According to TASK, interstitial O near the interface of amorphous Al2O3 on amorphous SiO2 (0.1 Å into the amorphous SiO2 from interface 2, bonded to 1 Al + 1 O at charge +1, bonded to 3 Al at charge -2) (remark: one site in one model; shallow levels aren't counted) has an equilibrium charge state for E_F = E_VBM of a-Al₂O₃ of 1 e and a stable charge state at the CBM of amorphous Al₂O₃ of -2 e.